Simulation summary

crystal & space group & functional & result \\
\hline
RbMnIBr2 & P21/m & r2SCAN+U+rVV10 & distance to the next valence band of its spin 0.01 eV \\
K4ThSe4 & C2/m & r2SCAN+rVV10 & mean electron mass 0.65 electron masses \\